Computed values

With SG4, we obtain for rhombohedral SrBi2TiO6 [#146] (at a pressure of 6 GPa) (remark: doubtful) an average electron effective mass of 1.48 m0.
With HSE06+BSE, we obtain for monoclinic CaSnCl4 [#12] an index of refraction at 589 nm (excitons included) of 2.206.
Calculations on monoclinic Hf4Se5S3 [#6] with r2SCAN+rVV10 yield a mean atomic volume of 24.6 Å3/atom.
Calculations on tetragonal ScIrSi3 [#107] with vdW-DF3-opt1 yield an average DOS within approximately ±0.2 eV of the Fermi level of 0.328 states/eV per atom.
With BEEF-vdW, we obtain for AuAg [R-3m] a longitudinal sound velocity vl (polycrystalline) of 3.049 km s⁻¹, an aggregate shear-wave velocity VS of 1.297 km s⁻¹ and a Debye temperature from elastic wave velocities of 164.9 K.
Calculations on orthorhombic TaPt [#51] with HSE06 yield a lowest optical-branch frequency at the BZ center (negative for an imaginary mode) of 49.00 cm⁻¹.
Calculations on LaInGeN2O2 [P3m1] with HSE06 yield an E_f of -0.97 eV per atom.
With LDA, we obtain for MgRuO4 [I41/amd] (remark: doubtful: it includes the strain energy of another functional's geometry) an E_f of -1.58 eV per atom.
With r2SCAN, we obtain for orthorhombic-I ZrO2 (+3% shear deformation between [010] and [001]) an average nearest-neighbor distance ⟨dNN⟩ of 2.083 Å, a minimum first-shell distance around Zr of 2.041 Å and a longest Zr bond length in the first coordination shell of 2.252 Å.
With AM05, we obtain for SnGe13Si2 [P3m1] (remark: doubtful: it includes the strain energy of another functional's geometry) an E_f of 0.04 eV per atom.
Calculations on alpha-UB2C with HSE06 yield a calculated VBM–CBM gap of 0.00 eV. As measured, UB2C (β, rhombohedral, R-3m) has a band gap of 0 eV (a metal, no gap).
With r2SCAN, we obtain for tetragonal CrNi4Au3 [#139] a magnetic moment per atom of 0.75 Bohr magnetons per atom.
Calculations on Sc2Pb [P4/nmm] with PBEsol yield an E_f of -0.45 eV per atom.
With PBEsol, we obtain for tetragonal Ir2CoAl2 [#139] a mean atomic volume of 13.4 Å3/atom.
With PBEsol, we obtain for rhombohedral Ga2Al2B3P7 [#160] an average electron effective mass of 0.43 m0.
With HSE03, we obtain for trigonal Mo2Re2S3Te5 [#156] (at a pressure of 1.5 GPa) a calculated VBM–CBM gap of 0.00 eV.